At the LAK level, Mg2GaSbN4 in Pmn21 shows a computed E_g,dir − E_g (LAK) of 0.00 eV.